{"compound": "Si", "system": "substitutional Nb (Nb_Si), q = +1, Nb relaxed off-site, no electron–phonon scattering, defect density 1e20 cm⁻³", "method": "r²SCAN + T-matrix and Boltzmann transport", "remark": "this method missed its lab check on dopants that give free carriers", "lattice contribution to thermal conductivity at 300 K including boundary scattering with L_b = 20 nm [W/(m·K)]": 11.4, "lattice contribution to thermal conductivity at 300 K including boundary scattering with L_b = 100 nm [W/(m·K)]": 19.4, "lattice contribution to thermal conductivity at 300 K including boundary scattering with L_b = 1000 nm [W/(m·K)]": 29.8}
{"compound": "ZnInGaO4", "space_group": "R3m", "system": "vacancy on In's site, ordered model, charge -3, no free-carrier scattering, 1e20 defects/cm³, averaged over directions", "method": "HSE06 (partly with r²SCAN force constants) + T-matrix and Boltzmann transport", "remark": "the same calculation in r2SCAN missed its lab check on dopants that give free carriers; the defect's scattering is probably a little low; the real, disordered material conducts heat much less well; a lower structure may have been missed; this charge state may not be the stable one", "lattice contribution to thermal conductivity at 300 K including boundary scattering with L_b = 20 nm [W/(m·K)]": 4.60, "lattice contribution to thermal conductivity at 300 K including boundary scattering with L_b = 100 nm [W/(m·K)]": 7.37, "lattice contribution to thermal conductivity at 300 K including boundary scattering with L_b = 1000 nm [W/(m·K)]": 11.8}
{"compound": "zinc-blende GeSi", "space_group": "F-43m", "system": "P on Ge's site, ordered model, charge +1, no free-carrier scattering, 1e20 defects/cm³", "method": "r²SCAN + T-matrix and Boltzmann transport", "remark": "this method missed its lab check on dopants that give free carriers; the real, disordered material conducts heat much less well", "lattice contribution to thermal conductivity at 300 K including boundary scattering with L_b = 20 nm [W/(m·K)]": 8.79, "lattice contribution to thermal conductivity at 300 K including boundary scattering with L_b = 100 nm [W/(m·K)]": 21.1, "lattice contribution to thermal conductivity at 300 K including boundary scattering with L_b = 1000 nm [W/(m·K)]": 48.7}
{"compound": "4H-CSi", "space_group": "P6_3mc", "system": "substitutional Sn on the C site (Sn_C), 4H, hex. C lattice site, uncharged, 1E+20 defects/cc", "method": "PBEsol (partly with r²SCAN force constants) + T-matrix and Boltzmann transport", "remark": "the same calculation in r2SCAN missed its lab check; from a small supercell, whose images affect the defect strongly", "phonon thermal conductivity normal to the c-axis at 300 K [W/(m·K)]": 141, "lattice thermal conductivity along the c axis at 300 K [W/(m·K)]": 128}